Simulation summary

compound	space group	system	method	remark	result
3C-gallium(III) phosphide	-	Mg-H pair (Mg_Ga–H_i), charge -1, spin 1/2, about Cs symmetry, nucleus: H with 1 P at 1.55 Å and 1 Mg at 2.13 Å, part of the defect, 3.99 Å from the atom with the most spin	DD-PBE0 on HSE06 geometries	this charge is never the stable one	isotropic component of the ¹H hyperfine tensor 365 MHz; axial component b of the ¹H hyperfine tensor (with A∥ = a + 2b) 0.61 MHz; ∫(ρ↑ − ρ↓) dV over the atom's Voronoi cell 0.200 electrons
wurtzite AlN	P63mc	Ga on Al's site next to interstitial H, charge 0, spin 1/2, about Cs symmetry, nucleus: H with 3 Al at 1.97 Å and 3 N at 2.11 to 2.12 Å, part of the defect and with the most spin	HSE06 hybrid DFT	this charge is never the stable one	isotropic component of the ¹H hyperfine tensor 1163 MHz; axial component b of the ¹H hyperfine tensor (with A∥ = a + 2b) -0.18 MHz; ∫(ρ↑ − ρ↓) dV over the atom's Voronoi cell 0.545 electrons; net s-electron spin within the atom's projector augmented-wave sphere 0.304 electrons; Np↑ − Np↓ in the atom's PAW sphere 0.002 electrons
theta-aluminum oxide	-	H-H pair (H_i–H_i), charge +1, spin 1/2, about C1 symmetry, nucleus: H with 1 O at 0.97 Å, part of the defect, 2.94 Å from the atom with the most spin	r2SCAN on HSE06 geometries	this charge is never the stable one	isotropic component of the ¹H hyperfine tensor 0.10 MHz; axial component b of the ¹H hyperfine tensor (with A∥ = a + 2b) 2.17 MHz; ∫(ρ↑ − ρ↓) dV over the atom's Voronoi cell -0.001 electrons
hafnia (HfO2)	Pca21, #29	Sr-H pair (Sr_Hf–H_i), charge 0, spin 1/2, about C1 symmetry, nucleus: H with 1 O at 0.97 Å, 1 Sr at 2.41 Å and 1 Hf at 2.48 Å, part of the defect, 3.54 Å from the atom with the most spin	PBEsol on HSE06 geometries	this charge is never the stable one; the electron may be partly the host's own	isotropic component of the ¹H hyperfine tensor -0.03 MHz; axial component b of the ¹H hyperfine tensor (with A∥ = a + 2b) 1.08 MHz; ∫(ρ↑ − ρ↓) dV over the atom's Voronoi cell 0.000 electrons